Calculated properties

formula; symmetry; case; theory; remark; result
titanium tungsten telluride TiWTe8; P422, No. 89; (100) slab, film 19.3 angstroms in thickness; DFT (PBE); doubtful: it includes the strain energy of another functional's geometry; surface energy γ 0.08 J/m2
SbNbS4; -; 2D slab; HSE06 hybrid DFT; -; calculated energy band gap 0.00 eV
ordered Cs0.25Na0.25K0.5Cl; Amm2, No. 38; -; DFT-LDA; doubtful: it includes the strain energy of another functional's geometry; formation enthalpy -1.98 eV per atom
(001)-oriented rock-salt ScN surface; Fm-3m, No. 225; film 6.8 angstroms in thickness; PET-MAD-S 1.6+D3(BJ) (machine-learned potential); -; surface energy γ 1.82 J/m2